Simulation summary

With PBEsol, at the ground state's structure, we obtain for Gd2O2(CN2) (P-3m1) an estimated energy separation from the Ce³⁺ 5d state to the conduction band minimum of 0.53 eV.
Calculations on α-gadolinium metaborate with r2SCAN+U, at the ground state's structure yield an estimated energy separation from the Ce³⁺ 5d state to the conduction band minimum of 0.52 eV.